crystal & symmetry & case & functional & remark & result \\
\hline
Sb$_{2}$SeTe$_{2}$ & - & two-dimensional crystal, under +0.75% of biaxial strain in its plane & PBEsol & - & lattice constant a 4.189 Å; height between the outermost atoms 7.168 Å \\
LaAl$_{2}$Pb$_{2}$(10$\bar{1}$1) & P$\bar{3}$m1 & 7.3 Å film & PBE & - & calculated band gap 0.00 eV \\
In$_{2}$SbI & - & two-dimensional crystal & r2SCAN & doubtful & electron affinity 3.77 eV \\
MgAl & R-3m & (10-10) surface, 3.5 Å film & PBE & - & surface energy 0.82 J/m2 \\
D023 zirconium trialuminide & I4/mmm & neutral C$_\text{i}$, 40-atom cell & r2SCAN+D3(BJ)-ATM & - & density of states within about 0.4 eV of the Fermi level 0.260 states/eV per atom \\
Hg$_{4}$ZnTe$_{5}$ & Imm2 & - & Stillinger-Weber (force field) & without LO-TO splitting & top optical phonon 257 cm-1 \\
ZnSiPAs & R3m & - & rev-vdW-DF2 & - & density of states within about 0.4 eV of the Fermi level 0.260 states/eV per atom \\
Ti$_{5}$Nb(010) & Cm & 8.5 Å film & PBE & - & calculated band gap 0.00 eV \\